h-BN [P63/mmc], Be on B's site next to a vacancy of N, at the measured lattice, charge +1, spin 1/2, about Cs symmetry, nucleus: B with 3 N at 1.43 to 1.48 Å, 2.39 Å from the atom with the most spin, mean of 2 alike by DFT-HSE06 (remark: this charge is never the stable one; in a test radical the isotropic part was over 25% off the all-electron value) => smallest-magnitude principal value of the ¹¹B hyperfine tensor 9.70 MHz, ¹¹B principal hyperfine component A2 (intermediate in magnitude) 9.84 MHz, ¹¹B hyperfine tensor eigenvalue of largest magnitude 14.9 MHz, core-polarization contribution to the ¹¹B isotropic hyperfine coupling constant -1.24 MHz